With PBE, we obtain for a sheet of GaSe (+2.4% biaxial strain in its plane) a minimum optical phonon frequency ω_min at the Γ point (imaginary modes negative) of 53.72 1/cm.

With PBEsol+D3, we obtain for As2 B1 Ga1 (No. 160) a minimum optical phonon frequency ω_min at the Γ point (imaginary modes negative) of 79.13 1/cm.

Calculations on magnesium silicon nitride (No. 160) ((0001) in-plane biaxial strain of +3%) with PBE yield a minimum optical phonon frequency ω_min at the Γ point (imaginary modes negative) of 212.6 1/cm.

Calculations on Ge1 Sn3 (No. 115) ((001) in-plane biaxial strain of -0.8%) with PW91 yield a minimum optical phonon frequency ω_min at the Γ point (imaginary modes negative) of 41.70 1/cm.

Calculations on Li6O2ClBr (P4/mmm) (+1.2% uniaxial strain along [001]) with PBE yield a minimum optical phonon frequency ω_min at the Γ point (imaginary modes negative) of 105.8 1/cm, an average ε_∞ of 3.377, a zero-frequency electronic refractive index (directional average) of 1.838 and a refractive index difference n_e − n_o of 0.000.

Calculations on litharge (lead(II) oxide) with LDA yield a minimum optical phonon frequency ω_min at the Γ point (imaginary modes negative) of 87.28 1/cm.

With LDA, we obtain for CuPt-ordered Ga2AsSb (R3m) (on the lattice of Al2AsSb) a minimum optical phonon frequency ω_min at the Γ point (imaginary modes negative) of 52.02 1/cm.

Calculations on Cd1 Hg1 S1 Te1 (No. 156) with PBE+D3(BJ) yield a minimum optical phonon frequency ω_min at the Γ point (imaginary modes negative) of 18.27 1/cm.

With PET-MAD-S 1.6+D3(BJ) (machine-learned potential), we obtain for Au1 F4 In1 (No. 65) a minimum optical phonon frequency ω_min at the Γ point (imaginary modes negative) of -63.38 1/cm.

Calculations on C6 Li1 (No. 191) ((0001) in-plane biaxial strain of -1.5%) with GFN1-xTB (tight binding) yield a minimum optical phonon frequency ω_min at the Γ point (imaginary modes negative) of 184.8 1/cm.

Calculations on Al2 As3 Ga1 (No. 44) with PET-OMat-S (machine-learned potential) yield a minimum optical phonon frequency ω_min at the Γ point (imaginary modes negative) of 83.43 1/cm.

With PBEsol, we obtain for Al3 O14 Si2 Sr3 Ta1 (No. 150) a minimum optical phonon frequency ω_min at the Γ point (imaginary modes negative) of 74.12 1/cm.

With PBE+D3, we obtain for 3C-SiC (F-43m) (-2% biaxial strain in the (001) plane) a minimum optical phonon frequency ω_min at the Γ point (imaginary modes negative) of 804.6 1/cm.

With PET-OMat-S+D3(BJ) (machine-learned potential), we obtain for cadmium chloride (No. 166) (uniaxial [1-100] strain of -1.5%) a minimum optical phonon frequency ω_min at the Γ point (imaginary modes negative) of 123.6 1/cm.

With MEAM (force field), we obtain for Fe2 Mn1 Ni3 (No. 123) a minimum optical phonon frequency ω_min at the Γ point (imaginary modes negative) of 81.50 1/cm.

With SevenNet-l3i5 (machine-learned potential), we obtain for B1 F4 In1 Se1 (No. 216) a minimum optical phonon frequency ω_min at the Γ point (imaginary modes negative) of -81.57 1/cm.

With PBEsol, we obtain for Al2 P1 Sb1 (No. 160) (shear strain of +3.6% between the [1-100] and [11-20] directions) a minimum optical phonon frequency ω_min at the Γ point (imaginary modes negative) of 68.51 1/cm.

Calculations on Li2CdMn3O8 (R-3m) with MACE-MPA-0 (machine-learned potential) yield a minimum optical phonon frequency ω_min at the Γ point (imaginary modes negative) of 91.17 1/cm.

Calculations on C5 Nb8 (No. 166) with SevenNet-l3i5 (machine-learned potential) yield a minimum optical phonon frequency ω_min at the Γ point (imaginary modes negative) of 148.3 1/cm.

Calculations on Al3 W1 (No. 139) with PET-MAD-S 1.6 (machine-learned potential) yield a minimum optical phonon frequency ω_min at the Γ point (imaginary modes negative) of 186.9 1/cm.

Calculations on Ga1 In1 Sb2 (No. 156) ((0001) in-plane biaxial strain of -1%) with PBEsol yield a minimum optical phonon frequency ω_min at the Γ point (imaginary modes negative) of 29.20 1/cm.

With MACE-MPA-0 (machine-learned potential), we obtain for Li2 Nb1 O6 Sb1 (No. 148) (uniaxial [0001] strain of -0.75%) a minimum optical phonon frequency ω_min at the Γ point (imaginary modes negative) of 136.2 1/cm.

Calculations on a sheet of ZrCl (-0.8% biaxial strain in its plane) with PET-OMAD-S (machine-learned potential) yield a minimum optical phonon frequency ω_min at the Γ point (imaginary modes negative) of 81.54 1/cm.

With SevenNet-l3i5 (machine-learned potential), we obtain for F8 Fe1 Mn3 (No. 10) a minimum optical phonon frequency ω_min at the Γ point (imaginary modes negative) of 61.76 1/cm.

With PET-OMAD-S (machine-learned potential), we obtain for Cd1 K2 Se4 Si1 (No. 82) (uniaxial [110] strain of +0.5%) a minimum optical phonon frequency ω_min at the Γ point (imaginary modes negative) of 27.49 1/cm.

With PBEsol, we obtain for t-hafnium oxide (uniaxial [001] strain of +1%) a minimum optical phonon frequency ω_min at the Γ point (imaginary modes negative) of 89.87 1/cm.

With PBE, we obtain for silver aluminum telluride (No. 164) ((0001) in-plane biaxial strain of +1.5%) a minimum optical phonon frequency ω_min at the Γ point (imaginary modes negative) of 41.19 1/cm.

Calculations on Al1 Bi1 O2 Te1 (No. 107) with LDA yield a minimum optical phonon frequency ω_min at the Γ point (imaginary modes negative) of 79.42 1/cm.

Calculations on w-boron nitride ((0001) in-plane biaxial strain of -2.4%) with PBE yield a minimum optical phonon frequency ω_min at the Γ point (imaginary modes negative) of 476.0 1/cm.

Calculations on Cd1 S2 Zn1 (No. 156) with PBE yield a minimum optical phonon frequency ω_min at the Γ point (imaginary modes negative) of 54.19 1/cm.

With SevenNet-l3i5 (machine-learned potential), we obtain for C1 O1 Sc2 (No. 160) a minimum optical phonon frequency ω_min at the Γ point (imaginary modes negative) of 120.3 1/cm.

With PBEsol, we obtain for rocksalt indium nitride (uniaxial [001] strain of +1.5%) a minimum optical phonon frequency ω_min at the Γ point (imaginary modes negative) of 216.8 1/cm.